DFT results

aqueous cleavage of the Si-O bond of Si-OH at a corner of the cube Si8O12, whose other corners bear H (a cluster model of SiO2) by water (helped by H3PO4), 3 further explicit waters, etchant at 1 mol/L, associative path by PBE0-D3(BJ)/SMD//B3LYP-D4 (remark: this method missed its lab check) -> Gibbs energy of activation at 25 °C taken as the largest increase from the reactants or any preceding minimum 79.3 kJ/mol, log₁₀(k_TST/s⁻¹) per bond (25 °C, [etchant] = 1 M) -1.1
boron carbide (No. 8), Se_{C} defect, on the 2a site with 6 B neighbours at a mean 1.74 Å, with the pure elements as reservoirs by hybrid DFT (HSE06) (remark: not checked against measurements) -> formation energy with the Fermi level at midgap 5.66 eV, preferred defect charge q with the electron chemical potential at mid-gap 2 e, E_f(q = +2, EF = E_VBM) 1.86 eV, E_f(q = 0, EF = E_VBM) 5.82 eV, E_f(q = -2, EF = E_VBM) 12.21 eV
Ni₂Al₃ (No. 164), Nᵢ defect, another low site, N next to 4 Al and 1 Ni, 1.58 Å from the nearest ideal Ni site by r2SCAN+rVV10 on rescaled r2SCAN geometries (remark: not checked against measurements; the lowest interstitial has a host atom off its site, which may take a high barrier to reach) -> site energy relative to the r2SCAN minimum, N surrounded by 4 Al with displaced host Ni, ZPE-uncorrected 0.09 eV
HCO adsorbed on Ir(211) precovered with 1.6 hfac per nm², 1.82 nm² cell, hfac: hexafluoroacetylacetonate by optB88-vdW//rev-vdW-DF2 (remark: the same calculation in rev-vdW-DF2 missed its lab check on clean surfaces; the clean surface's cell may differ in width) -> adsorption energy difference from the bare surface (positive if weaker) -0.04 eV